Within mBEEF, a neutral vacancy on the Al sublattice (12-fold site) in trigonal Hf3CrAl2C2 (P3m1) (32-atom supercell, referenced to the pure elements) (remark: doubtful: it includes the strain energy of another functional's geometry) is found to have an energy of formation of 3.0 eV.
Within AM05, the (11-20) surface of hematite (Fe2O3) (slab thickness = 9.4 Å) is found to have a mean density of states in a window of roughly ±0.2 eV centred on EF of 1.168 states/eV per atom, a spin polarization near EF of -44.52 % and a largest local spin magnetic moment μ_spin of 2.987 μB.
Within DFT-PBEsol, the tetragonal Fe5Co4(1 1 0) surface (I4/mmm) (slab thickness = 17.8 Å) is found to have a surface energy of 2.7 J/m².
Within hybrid DFT (HSE06), a (010)-oriented film of MgCdS2 (around 13 angstroms thick, outermost magnesium swapped out for tin) is found to have a computed Eg^dir of 2.257 eV.